Simulation summary

We ran PET-OMat-S (machine-learned potential) on NbSeTe (P-6m2, No. 187) (P-6m2 order with 35% unlike pairs) (remark: doubtful: it includes the strain energy of another functional's geometry) and found that its energy measured from that of the P-6m2 ordering with an unlike-pair fraction of 30% is -9.357 meV atom⁻¹.